| Compound | Symmetry | System | Functional | Spacing of the Ge-Ge neighbours stretched most by the load at 12.5% strain in tension [Å] | Spacing of the Ge-Ge neighbours stretched most by the load at 15% strain in tension [Å] | Spacing of the Ge-Ge neighbours stretched most by the load at 17.5% strain in tension [Å] | Spacing of the Ge-Ge neighbours stretched most by the load at 20% strain in tension [Å] | Spacing of the Ge-Ge neighbours stretched most by the load at 22.5% strain in tension [Å] | Spacing of the Ge-Ge neighbours stretched most by the load at 25% strain in tension [Å] |
|---|---|---|---|---|---|---|---|---|---|
| Ge (germanium) | Fd-3m, cubic | uniaxial tension along [111] superimposed on a constant hydrostatic pressure of 8 GPa, other stress components relaxed, stress and strain relative to the hydrostatic state | r²SCAN | 2.588 | 2.637 | 2.685 | 2.734 | 2.786 | 2.833 |